Simulation summary

When the (11-20) surface of TlCrVI6 (P312) (3.5 Å film) is calculated with DFT (PBEsol) (remark: doubtful: a label or description may not fit the structure that was computed), the electron affinity (EA) is 4.49 eV.